Q: What does r²SCAN+D4 give for ClIrTe (R3m)?
A: The mean atomic volume is 24.3 Å³/atom.

Q: What does r²SCAN+rVV10 give for BiCaClO₂ (Cmcm)?
A: The magnetic moment per atom is 0.00 μB per atom.

Task: estimate the r²SCAN result for LaPdSi₂Zn₄ (P4/mmm).
Answer: shear modulus G 40 GPa and E-modulus 106 GPa

Q: What does r²SCAN give for FeRhAs (Pnma)?
A: The magnetic moment per atom is 0.00 μB per atom.

Task: estimate the r²SCAN+rVV10 result for Cl₃CsZr (P6₃/mmc).
Answer: magnetic moment per atom 0.00 μB per atom

Task: estimate the r²SCAN+U result for Ca₂Fe₂Mo₃O₉ (Cm).
Answer: computed min. direct gap 1.36 eV

Task: estimate the r²SCAN+rVV10 result for KMo2Br7 (Pmmn).
Answer: maximum on-site magnetic moment 1.79 μ_B and saturation magnetization 0.00 T

Q: What does HSE give for Cl₂NaTl (Fd-3m)?
A: The computed min. direct gap is 4.49 eV.

Q: What does PBEsol+DMFT at 600 K give for ClO₃Sr₂V (P4/nmm) (double counting: following, kelvin: 600)?
A: The magnetic-ion share of the DOS at whichever edge of that gap has the smaller share is 84 %.

Task: estimate the r²SCAN result for Ba₂O₆SrW (I4/m).
Answer: ΔEf -2.99 eV per atom

Task: estimate the GW (G0W0@r²SCAN) result for O₂STb₂ (P-3m1) (remark: 4f levels left out).
Answer: computed band-gap energy 4.79 eV

Task: estimate the r²SCAN+U+rVV10 result for H₃MnO₈P₂ (P-1).
Answer: calculated density 2.64 g/cc

Task: estimate the r²SCAN result for CoNa₂O₇P₂ (P-1) (element: Na).
Answer: hull distance of the fully Na-depleted structure 52 meV atom⁻¹

Experiment gives O2Si (alpha quartz, P3121) a formation enthalpy of -910.94 kJ/mol.
Task: estimate the r²SCAN result for O₂Si (P6₁).
Answer: ΔEf -3.01 eV per atom

Task: estimate the r²SCAN+rVV10 result for LuOF (Pnma).
Answer: magnetic moment per atom 0.00 μB per atom

Q: What does r²SCAN+rVV10 give for As₂Ba₂Ca (P3m1)?
A: The ΔEf is -1.30 eV per atom.

Q: What does r²SCAN give for MnRu₂Sb (P4/mmm)?
A: The shear modulus G is 99 GPa and the E-modulus is 255 GPa.

Task: estimate the HSE result for ClI₂Li₃ (I-4m2).
Answer: computed min. direct gap 5.48 eV

Task: estimate the r²SCAN result for MgAlCrO4 (Imma).
Answer: magnetic moment per atom 0.00 μB per atom

Q: What does r²SCAN give for Fe₆HfSc₂ (Imma)?
A: The calculated density is 7.67 g/cc, the E_compound − E_competing phases is -2 meV atom⁻¹, the cohesive energy is 4.92 eV per atom and the N(EF) is 0.23 per eV per atom.

Task: estimate the r²SCAN+U result for Co4Mn11O24 (Pmn21).
Answer: ΔEf -1.81 eV per atom

Task: estimate the r²SCAN result for Co₃ReZr₂ (C2/m).
Answer: calculated density 10.13 g/cc, cohesive energy 5.74 eV per atom and N(EF) 0.73 per eV per atom

Task: estimate the r²SCAN result for AlAuHf (R3m).
Answer: ΔEf -0.48 eV per atom

Task: estimate the HSE result for CuSe₂Y (C2/m).
Answer: computed band-gap energy 2.10 eV